Computed values

r²SCAN gives rhombohedral La<sub>6</sub>CoIrPt<sub>2</sub> (R3) an iridium electric field gradient (V<sub>zz</sub>) of 0.25 ×10²¹ V/m² and an Ir-site field-gradient asymmetry parameter of 0.00. r²SCAN predicts that pyrite-type osmium ditelluride has an osmium electric field gradient (V<sub>zz</sub>) of -11.0 ×10²¹ V/m², an Os-site field-gradient asymmetry parameter of 0.00, a magnitude of the Os quadrupole coupling constant of 229 MHz and a highest-frequency Os NQR line of 115 MHz. r²SCAN predicts that orthorhombic Y<sub>5</sub>PtIn<sub>2</sub> (Pbam) has a platinum electric field gradient (V<sub>zz</sub>) of -19.3 ×10²¹ V/m² and a Pt-site field-gradient asymmetry parameter of 0.48. r²SCAN predicts that Hf2MnPt (P4/mmm) has a platinum electric field gradient (V<sub>zz</sub>) of -20.1 ×10²¹ V/m² and a Pt-site field-gradient asymmetry parameter of 0.00. r²SCAN predicts that cubic Ca<sub>3</sub>Ir<sub>4</sub>Si<sub>4</sub> (I-43m) has an iridium electric field gradient (V<sub>zz</sub>) of -7.14 ×10²¹ V/m² and an Ir-site field-gradient asymmetry parameter of 0.00. r²SCAN predicts that tetragonal TaFePt<sub>2</sub> (P4/mmm) has a tantalum electric field gradient (V<sub>zz</sub>) of 0.63 ×10²¹ V/m², a magnitude of the Ta quadrupole coupling constant of 48.4 MHz and a highest-frequency Ta NQR line of 10.4 MHz. r²SCAN gives MgRhIr2B (P4/mmm) an iridium electric field gradient (V<sub>zz</sub>) of -21.9 ×10²¹ V/m², an Ir-site field-gradient asymmetry parameter of 0.43, a magnitude of the Ir quadrupole coupling constant of 431 MHz and a highest-frequency Ir NQR line of 222 MHz. r²SCAN predicts that tetragonal MnNiIr<sub>2</sub> (P4/mmm) has a manganese electric field gradient (V<sub>zz</sub>) of -0.97 ×10²¹ V/m², a magnitude of the Mn quadrupole coupling constant of 7.74 MHz and a highest-frequency Mn NQR line of 2.32 MHz. r²SCAN predicts that PtAu2Al6 (Immm) has a platinum electric field gradient (V<sub>zz</sub>) of 2.05 ×10²¹ V/m², a Pt-site field-gradient asymmetry parameter of 0.24, a gold electric field gradient (V<sub>zz</sub>) of 0.91 ×10²¹ V/m², an Au-site field-gradient asymmetry parameter of 0.37, a magnitude of the Au quadrupole coupling constant of 12.0 MHz and a highest-frequency Au NQR line of 6.14 MHz. r²SCAN predicts that tetragonal FeRhPdPt (I-4m2) has a platinum electric field gradient (V<sub>zz</sub>) of -1.05 ×10²¹ V/m² and a Pt-site field-gradient asymmetry parameter of 0.00. r²SCAN gives tetragonal Ca<sub>2</sub>PtAu<sub>3</sub>Sn<sub>4</sub> (P-4m2) a platinum electric field gradient (V<sub>zz</sub>) of -3.22 ×10²¹ V/m² and a Pt-site field-gradient asymmetry parameter of 0.00. r2SCAN+rVV10 gives orthorhombic RbTl<sub>2</sub>AuO<sub>2</sub> (Pnnm) a gold electric field gradient (V<sub>zz</sub>) of -48.6 ×10²¹ V/m², an Au-site field-gradient asymmetry parameter of 0.15, a magnitude of the Au quadrupole coupling constant of 643 MHz and a highest-frequency Au NQR line of 323 MHz. r²SCAN gives NiPt2 (P-3m1) a platinum electric field gradient (V<sub>zz</sub>) of 7.09 ×10²¹ V/m² and a Pt-site field-gradient asymmetry parameter of 0.00. r²SCAN gives monoclinic Ba<sub>8</sub>RhAgAu<sub>2</sub> (P2/m) a gold electric field gradient (V<sub>zz</sub>) of 6.32 ×10²¹ V/m² and an Au-site field-gradient asymmetry parameter of 0.31. r²SCAN predicts that monoclinic K<sub>2</sub>OsO<sub>4</sub> (potassium osmate) (C2/m) has an osmium electric field gradient (V<sub>zz</sub>) of 8.83 ×10²¹ V/m², an Os-site field-gradient asymmetry parameter of 0.49, a magnitude of the Os quadrupole coupling constant of 184 MHz and a highest-frequency Os NQR line of 95.5 MHz. r²SCAN gives tetragonal VCrRhPt (I-4m2) a platinum electric field gradient (V<sub>zz</sub>) of 6.63 ×10²¹ V/m² and a Pt-site field-gradient asymmetry parameter of 0.00. r²SCAN predicts that hexagonal Mg<sub>2</sub>IrIn<sub>3</sub> (P6<sub>3</sub>/mmc) has an iridium electric field gradient (V<sub>zz</sub>) of -7.86 ×10²¹ V/m² and an Ir-site field-gradient asymmetry parameter of 0.00. r²SCAN gives orthorhombic CaTi<sub>2</sub>IrO<sub>8</sub> (Cmmm) an iridium electric field gradient (V<sub>zz</sub>) of -11.4 ×10²¹ V/m², an Ir-site field-gradient asymmetry parameter of 0.57, a magnitude of the Ir quadrupole coupling constant of 226 MHz and a highest-frequency Ir NQR line of 119 MHz. r²SCAN predicts that rhombohedral Pd<sub>3</sub>PtCu<sub>3</sub> (R-3) has a platinum electric field gradient (V<sub>zz</sub>) of -1.87 ×10²¹ V/m² and a Pt-site field-gradient asymmetry parameter of 0.00. r²SCAN gives TiIrZn2 (P21/m) an iridium electric field gradient (V<sub>zz</sub>) of -10.0 ×10²¹ V/m² and an Ir-site field-gradient asymmetry parameter of 0.24. r²SCAN gives orthorhombic Ti<sub>8</sub>IrSn<sub>2</sub> (Immm) an iridium electric field gradient (V<sub>zz</sub>) of 26.3 ×10²¹ V/m², an Ir-site field-gradient asymmetry parameter of 0.11, a magnitude of the Ir quadrupole coupling constant of 519 MHz and a highest-frequency Ir NQR line of 260 MHz. r²SCAN predicts that Pt5AuZn2 (Pbam) has a gold electric field gradient (V<sub>zz</sub>) of -12.6 ×10²¹ V/m², an Au-site field-gradient asymmetry parameter of 0.17, a magnitude of the Au quadrupole coupling constant of 166 MHz and a highest-frequency Au NQR line of 83.4 MHz. r²SCAN predicts that hexagonal Sr<sub>2</sub>PdAuP<sub>2</sub> (P-6m2) has a gold electric field gradient (V<sub>zz</sub>) of 48.3 ×10²¹ V/m² and an Au-site field-gradient asymmetry parameter of 0.00. r2SCAN+rVV10 gives triclinic KAuI<sub>6</sub> (P-1) a gold electric field gradient (V<sub>zz</sub>) of 13.4 ×10²¹ V/m² and an Au-site field-gradient asymmetry parameter of 0.49. r²SCAN predicts that tetragonal Y<sub>3</sub>Cu<sub>2</sub>Au (P4/mmm) has a gold electric field gradient (V<sub>zz</sub>) of -7.08 ×10²¹ V/m² and an Au-site field-gradient asymmetry parameter of 0.00. r2SCAN+rVV10 gives triclinic HgInAlTe<sub>2</sub>Se<sub>2</sub> (P1) a mercury electric field gradient (V<sub>zz</sub>) of 7.05 ×10²¹ V/m², a Hg-site field-gradient asymmetry parameter of 0.40, a magnitude of the Hg quadrupole coupling constant of 66.0 MHz and a highest-frequency Hg NQR line of 33.9 MHz. r²SCAN predicts that Pd3AgHg2 (Cmmm) has a mercury electric field gradient (V<sub>zz</sub>) of -5.74 ×10²¹ V/m², a Hg-site field-gradient asymmetry parameter of 0.03, a magnitude of the Hg quadrupole coupling constant of 53.7 MHz and a highest-frequency Hg NQR line of 26.8 MHz. r2SCAN+rVV10 predicts that trigonal Mn<sub>2</sub>PtTe<sub>6</sub> (P-31m) has a platinum electric field gradient (V<sub>zz</sub>) of 2.05 ×10²¹ V/m² and a Pt-site field-gradient asymmetry parameter of 0.00. r²SCAN gives orthorhombic Y<sub>2</sub>CuAl (Amm2) a copper electric field gradient (V<sub>zz</sub>) of 6.12 ×10²¹ V/m², a Cu-site field-gradient asymmetry parameter of 0.24, a magnitude of the Cu quadrupole coupling constant of 32.6 MHz, a highest-frequency Cu NQR line of 16.4 MHz, an aluminum electric field gradient (V<sub>zz</sub>) of 2.83 ×10²¹ V/m² and an Al-site field-gradient asymmetry parameter of 0.06. r2SCAN+rVV10 gives hexagonal AuCN (gold(I) cyanide) (P6mm) a gold electric field gradient (V<sub>zz</sub>) of -66.6 ×10²¹ V/m², an Au-site field-gradient asymmetry parameter of 0.00, a magnitude of the Au quadrupole coupling constant of 880 MHz, a highest-frequency Au NQR line of 440 MHz and a carbon electric field gradient (V<sub>zz</sub>) of -5.33 ×10²¹ V/m². r2SCAN+rVV10 gives tetragonal K<sub>4</sub>Os<sub>2</sub>OCl<sub>10</sub> (I4/mmm) an osmium electric field gradient (V<sub>zz</sub>) of 5.58 ×10²¹ V/m², an Os-site field-gradient asymmetry parameter of 0.00, a magnitude of the Os quadrupole coupling constant of 116 MHz, a highest-frequency Os NQR line of 58.1 MHz and an oxygen electric field gradient (V<sub>zz</sub>) of -0.45 ×10²¹ V/m². r²SCAN predicts that monoclinic PtAg<sub>2</sub>Zn<sub>6</sub> (C2/c) has a platinum electric field gradient (V<sub>zz</sub>) of -8.77 ×10²¹ V/m² and a Pt-site field-gradient asymmetry parameter of 0.28.